crystal; case; functional; remark; result
interstitial O near the interface of amorphous Al2O3 on amorphous InGa3Zn2O8; 4.4 Å into the amorphous InGa3Zn2O8 from interface 1, bonded to 1 In + 2 O at charge +2, bonded to 1 Ga + 1 In + 1 Zn at charge -2; HISS; "one site in one model; a metastable level in HSE06; the defect moves or rebonds away from this site; its depth differs with its charge; the same calculation in HSE06 missed its lab check"; "0/-1 trap level above the valence band edge of amorphous InGa3Zn2O8 2.68 eV; -1/-2 trap level above the valence band edge of amorphous InGa3Zn2O8 1.76 eV"
interstitial O atom in the vicinity of the a-HfO2/a-InGa3Zn2O8 interface; 1.1 Å inward from interface 1 in amorphous InGa3Zn2O8, bonded to 1 Hf + 1 O at q = +2 and to 1 Ga + 1 Hf + 1 In at q = -2; HSE06; "one site in one model; this method missed its lab check"; "+2/+1 trap level above the valence band edge of amorphous InGa3Zn2O8 1.35 eV; (+2/+1) charge transition level below the CBM of amorphous InGa3Zn2O8 1.51 eV; +2/+1 trap level above the valence band edge of amorphous HfO2 0.82 eV; (+2/+1) charge transition level below the CBM of amorphous HfO2 4.73 eV; +1/0 trap level above the valence band edge of amorphous InGa3Zn2O8 1.41 eV; (+1/0) charge transition level below the CBM of amorphous InGa3Zn2O8 1.45 eV"